r2SCAN+rVV10 predicts that Na2MgH4 [I4/mmm] has an enthalpy of formation of -0.30 eV per atom.
r2SCAN+rVV10 predicts that intermetallic GdCu4In [F-43m, #216] has an average volume per atom of 15.4 Å^3/atom.
r2SCAN gives KLaMgMoO6 [F-43m, #216] an average volume per atom of 12.2 Å^3/atom.
DD-r2SCANH with spin-orbit coupling gives elpasolite Cs2KAlF6 a calculated band gap of 12.62 eV.